Simulation summary

r2SCAN+D3(BJ)-ATM+SOC gives a neutral Ca monovacancy (VCa) in orthorhombic CaAu (space group Cmcm) (24-atom simulation cell, Au-rich chemical potentials) (remark: doubtful: it includes the strain energy of another functional's geometry) a formation energy E_f of 0.98 eV. DFT-r2SCAN gives a neutral Pd monovacancy (VPd) in tetragonal SrMgPdSi2 (space group I-4m2) (relative to the pure elements, supercell of 25 atoms) a formation energy E_f of 2.17 eV. DFT-HSE06 gives neutral Ni on the B site (NiB) in cubic dinickel boride (space group Fm-3m) (24-atom simulation cell, B-rich chemical potentials) (remark: doubtful: it includes the strain energy of another functional's geometry) a formation energy E_f of 3.66 eV. DFT-HSE06 predicts that neutral Ni on the Al site (NiAl) in orthorhombic NbCo3Ni3Al (space group Amm2) (relative to the pure elements, supercell of 32 atoms) (remark: doubtful: it includes the strain energy of another functional's geometry) has a formation energy E_f of 1.21 eV. DFT-r2SCAN predicts that a neutral La monovacancy (VLa) in tetragonal LaFeCoB2 (space group I-4m2) (relative to the pure elements, supercell of 25 atoms) has a formation energy E_f of 3.81 eV. DFT-PBEsol gives a neutral Ga monovacancy (VGa) (site 2 of 2) in trigonal AlGaN2 (space group P3m1) (relative to the pure elements, supercell of 32 atoms) (remark: doubtful) a formation energy E_f of 7.43 eV. MACE-MPA-0+D3(BJ) (machine-learned potential) gives neutral Hg on the S site (HgS) (site 1 of 4) in rhombohedral Cd6HgS4Se3 (space group R3m) (relative to the pure elements, supercell of 42 atoms) a formation energy E_f of 2.78 eV. DFT-HSE06 gives neutral Se on the Na site (SeNa) in tetragonal NaPoSe2 (space group I4_1/amd) (relative to the pure elements, supercell of 32 atoms) (remark: doubtful: it includes the strain energy of another functional's geometry) a formation energy E_f of 3.98 eV. MACE-MPA-0 (machine-learned potential) predicts that neutral B at an interstitial site (B_i) in monoclinic LaFeSi2 (space group P2_1/m) (relative to the pure elements, supercell of 32 atoms) has a formation energy E_f of 1.54 eV. SevenNet-0 (machine-learned potential) gives a neutral Zr monovacancy (VZr) in monoclinic LaZrTe3 (space group C2/m) (relative to the pure elements, supercell of 30 atoms) a formation energy E_f of 1.79 eV. r2SCAN+D3(BJ)-ATM predicts that a neutral O monovacancy (VO) (3-fold site) in monoclinic Sr2Sc2O5 (space group C2/m) (relative to the pure elements, supercell of 36 atoms) has a formation energy E_f of 6.99 eV. rVV10 gives a neutral S monovacancy (VS) in trigonal Hf2TiS2Se4 (space group P-3m1) (relative to the pure elements, supercell of 36 atoms) a formation energy E_f of 2.32 eV. rVV10 predicts that a neutral V vacancy (site 2 of 2) in V2NbMoTe8 (space group Pmm2) (24-atom cell, from the pure elements) has a formation energy E_f of 1.82 eV. DFT-HSE06 predicts that neutral Te on the Sb site (TeSb) in a sheet of MnSbTe (relative to the pure elements, supercell of 36 atoms) (remark: doubtful: it includes the strain energy of another functional's geometry) has a formation energy E_f of -0.31 eV. DFT-PBEsol predicts that neutral Al on the Hf site (AlHf) in orthorhombic Hf2Ga2Al (space group Fdd2) (relative to the pure elements, supercell of 30 atoms) has a formation energy E_f of 2.11 eV. r2SCAN-L gives a neutral vanadium monovacancy (v_V) (site 1 of 2) in rhombohedral MgV2HfO6 (space group R3) (relative to the pure elements, supercell of 40 atoms) (remark: doubtful: it includes the strain energy of another functional's geometry) a formation energy E_f of 2.29 eV. r2SCAN+rVV10 gives a neutral P vacancy (site 4 of 7) in In7GaP7Sb (space group Cm) (32-atom cell, from the pure elements) (remark: doubtful) a formation energy E_f of 2.39 eV. DFT-r2SCAN predicts that a neutral Sn vacancy in SnGeSi3 (space group C2/m) (30-atom cell, from the pure elements) (remark: doubtful: it includes the strain energy of another functional's geometry) has a formation energy E_f of 1.82 eV. DFT (LDA) predicts that a neutral Cd monovacancy (VCd) (next to 4 S) in orthorhombic Cd6S5Se (space group C222) (relative to the pure elements, supercell of 24 atoms) (remark: doubtful) has a formation energy E_f of 3.93 eV. DFT-PBEsol predicts that a neutral Ru monovacancy (VRu) in tetragonal RuIr3 (space group P4/mmm) (32-atom simulation cell, Ir-rich chemical potentials) has a formation energy E_f of 2.51 eV. PET-OMat-S (machine-learned potential) gives neutral Hg on the Se site (HgSe) (site 3 of 4) in rhombohedral HgZn5Se6 (space group R3) (relative to the pure elements, supercell of 24 atoms) a formation energy E_f of 3.34 eV. DFT-PBEsol predicts that a neutral Bi monovacancy (VBi) in trigonal CsNa2Bi (space group P-3m1) (relative to the pure elements, supercell of 32 atoms) has a formation energy E_f of 2.39 eV. OFR2 predicts that neutral Ru on the W site (RuW) in tetragonal W2RuB2 (space group P4/mbm) (relative to the pure elements, supercell of 30 atoms) (remark: doubtful: it includes the strain energy of another functional's geometry) has a formation energy E_f of 0.13 eV. DFT-HSE06 gives a neutral Mn monovacancy (VMn) in monoclinic CuMnSeTe (space group Cm) (relative to the pure elements, supercell of 32 atoms) (remark: doubtful: it includes the strain energy of another functional's geometry) a formation energy E_f of 2.86 eV. MACE-MPA-0 (machine-learned potential) predicts that neutral Al on the In site (AlIn) (next to 4 P) in monoclinic In3AlP3Sb (space group Pm) (relative to the pure elements, supercell of 32 atoms) has a formation energy E_f of -0.29 eV. DFT-HSE06 predicts that a neutral Zn monovacancy (VZn) (5-fold site) in monoclinic Sc3Zn9Al2 (space group C2/m) (relative to the pure elements, supercell of 28 atoms) (remark: doubtful: it includes the strain energy of another functional's geometry) has a formation energy E_f of 1.12 eV. DFT-HSE06 predicts that neutral P on the In site (PIn) (next to 2 As and 2 P) in orthorhombic In3Ga3P4As2 (space group Pmm2) (relative to the pure elements, supercell of 24 atoms) (remark: doubtful: it includes the strain energy of another functional's geometry) has a formation energy E_f of 2.42 eV. DFT-HSE06 gives a neutral Ni-on-Mo antisite (next to 6 Mo, 4 Ni and 2 W) in W3Mo3Ni2 (space group P4mm) (32-atom cell, from the pure elements) (remark: doubtful: it includes the strain energy of another functional's geometry) a formation energy E_f of -0.05 eV. PET-MAD-S 1.6 (machine-learned potential) gives a neutral S monovacancy (VS) (site 4 of 5) in trigonal ZrSn3S5Se3 (space group P3m1) (relative to the pure elements, supercell of 36 atoms) (remark: doubtful: it includes the strain energy of another functional's geometry) a formation energy E_f of 1.54 eV. DFT-PBEsol gives neutral C at an interstitial site (C_i) in cubic Co2Al3Si (space group Fd-3m) (relative to the pure elements, supercell of 24 atoms) a formation energy E_f of 2.59 eV. r2SCAN+D3(BJ) predicts that a neutral Te-on-Se antisite (site 1 of 3) in Pt3SSe3Te2 (space group Cm) (27-atom cell, from the pure elements) has a formation energy E_f of 0.27 eV. DFT-PBEsol gives a neutral Nb monovacancy (VNb) (6-fold site) in rhombohedral LiBa5Nb4O15 (space group R-3m) (relative to the pure elements, supercell of 25 atoms) a formation energy E_f of 14.36 eV.